{"compound": "Mn2AlSi", "space_group": "P4/mmm", "method": "MS-PBEl", "remark": "doubtful: it includes the strain energy of another functional's geometry", "formation energy [eV per atom]": -0.25}
{"compound": "hafnium platinum selenide (Hf3PtSe8)", "space_group": "C2/m, No. 12", "system": "nanosheet, thickness 1 layer", "method": "r2SCAN+D3(BJ)", "formation energy [eV per atom]": -1.15}
{"compound": "YCoGa", "space_group": "P-62m", "method": "SevenNet-0 (machine-learned potential)", "formation energy [eV per atom]": -0.48}
{"compound": "palladium nickel phosphide (PdNiP)", "space_group": "P4/nmm, No. 129", "method": "mBEEF", "remark": "doubtful: it includes the strain energy of another functional's geometry", "formation energy [eV per atom]": -0.44}